DFT results

At the PET-MAD-S 1.6 (machine-learned potential) level, Ag3Ge (space group Pmmn, orthorhombic) shows an elastic Debye temperature of 180.7 K.